- Nb2CN in P63/mmc, no. 194: BEEF-vdW mean density of states in a window of roughly ±0.2 eV centred on E_F 0.383 states/eV per atom
- Au3In in Pm-3m, no. 221: HSE06 hybrid DFT mean density of states in a window of roughly ±0.2 eV centred on E_F 0.262 states/eV per atom, average Fermi velocity 14.52 10⁵ m/s
- RhPtCuAl in Pmmm, no. 47: AM05 mean density of states in a window of roughly ±0.2 eV centred on E_F 0.406 states/eV per atom, average Fermi velocity 3.703 10⁵ m/s
- Mo3S4Se2 in Cm, no. 8: optB88-vdW mean density of states in a window of roughly ±0.2 eV centred on E_F 0.419 states/eV per atom
- MgZrNi2 in Fm-3m, +2.25% shear strain between [001] and [110]: vdW-DF2 mean density of states in a window of roughly ±0.2 eV centred on E_F 0.746 states/eV per atom, average Fermi velocity 4.342 10⁵ m/s, energy relative to the unstrained structure 1.503 meV per atom, shear stress component 1.251 GPa
- TaWMoSi6 in Fmm2, no. 42: DFT (PBEsol) mean density of states in a window of roughly ±0.2 eV centred on E_F 0.279 states/eV per atom, G_VRH 168.8 GPa, modulus of elasticity (Hill average) 400.8 GPa, ν (Hill average) 0.187, v_L (polycrystal) 7.184 km/s, transverse sound velocity v_t of the polycrystalline aggregate 4.458 km/s
- TaHfSi in Fmmm, no. 69: DFT-LDA mean density of states in a window of roughly ±0.2 eV centred on E_F 0.534 states/eV per atom
- ZrNi5 in Cmmm, no. 65, on the lattice of TiNi5: vdW-DF-cx mean density of states in a window of roughly ±0.2 eV centred on E_F 0.877 states/eV per atom
- Ba2Au in Amm2, no. 38: HISS mean density of states in a window of roughly ±0.2 eV centred on E_F 0.716 states/eV per atom, average Fermi velocity 4.240 10⁵ m/s
- TaSnS3Se in P3m1, no. 156: SCAN+rVV10 mean density of states in a window of roughly ±0.2 eV centred on E_F 0.416 states/eV per atom
- Nb2Ti2CN3 in P2/m, no. 10: DFT (PBEsol) mean density of states in a window of roughly ±0.2 eV centred on E_F 0.450 states/eV per atom, G_VRH 158.3 GPa, modulus of elasticity (Hill average) 405.6 GPa, ν (Hill average) 0.281, v_L (polycrystal) 8.657 km/s, transverse sound velocity v_t of the polycrystalline aggregate 4.779 km/s
- CaPtN in P4/mmm, no. 123: r2SCAN meta-GGA mean density of states in a window of roughly ±0.2 eV centred on E_F 0.317 states/eV per atom, average Fermi velocity 7.980 10⁵ m/s, intraband plasma frequency ω_p (isotropic average) 5.685 eV, in-plane Drude plasma frequency 1.697 eV, c-axis Drude plasma frequency 9.550 eV, direction-averaged resistivity scaling figure of merit (ρ_0λ) 12.27 10⁻¹⁶ Ω m²
- SnWS4 in P2/m: rVV10 mean density of states in a window of roughly ±0.2 eV centred on E_F 0.245 states/eV per atom, G_VRH 25.96 GPa, modulus of elasticity (Hill average) 63.96 GPa, ν (Hill average) 0.232
- LuAl2Si2 in P-3m1, -1.6% biaxial strain in the (0001) plane: HSE06 hybrid DFT mean density of states in a window of roughly ±0.2 eV centred on E_F 0.278 states/eV per atom, energy relative to the unstrained structure 4.819 meV per atom, ⟨σ_∥⟩ (tension positive) -2.488 GPa
- Hf2Nb2Al3 in P6/mmm, no. 191, on the lattice of Hf2Zr2Al3: r2SCAN meta-GGA mean density of states in a window of roughly ±0.2 eV centred on E_F 0.722 states/eV per atom
- Ca2AuPd in P4/mmm, no. 123: WC mean density of states in a window of roughly ±0.2 eV centred on E_F 0.447 states/eV per atom, average Fermi velocity 6.700 10⁵ m/s
- TiAu4Ag in C2/m, no. 12, on the lattice of HfAu4Ag: optB88-vdW mean density of states in a window of roughly ±0.2 eV centred on E_F 0.642 states/eV per atom
- Pb2MgSn2S5 in R-3m, no. 166: optB86b-vdW mean density of states in a window of roughly ±0.2 eV centred on E_F 0.018 states/eV per atom
- Nb2TiMo2 in I4/mmm, no. 139: vdW-DF-cx mean density of states in a window of roughly ±0.2 eV centred on E_F 1.223 states/eV per atom
- CuIn2 in Fm-3m, no. 225: DFT (PBEsol) mean density of states in a window of roughly ±0.2 eV centred on E_F 0.333 states/eV per atom, average Fermi velocity 12.83 10⁵ m/s, intraband plasma frequency ω_p (isotropic average) 8.506 eV, direction-averaged resistivity scaling figure of merit (ρ_0λ) 8.914 10⁻¹⁶ Ω m²
- WSeTe in P-3m1, no. 164: DFT-LDA mean density of states in a window of roughly ±0.2 eV centred on E_F 0.428 states/eV per atom
- TaCu3 in Pm-3m, on the lattice of VCu3: HSE06 hybrid DFT mean density of states in a window of roughly ±0.2 eV centred on E_F 0.893 states/eV per atom, average Fermi velocity 3.010 10⁵ m/s
- SrIrZn in P-6m2, no. 187: MS2 mean density of states in a window of roughly ±0.2 eV centred on E_F 0.354 states/eV per atom, average Fermi velocity 6.573 10⁵ m/s
- Ag8Al in I4/mmm, no. 139, +3% biaxial strain in the (110) plane: r2SCAN+SOC mean density of states in a window of roughly ±0.2 eV centred on E_F 0.266 states/eV per atom, energy relative to the unstrained structure 7.137 meV per atom, ⟨σ_∥⟩ (tension positive) 1.505 GPa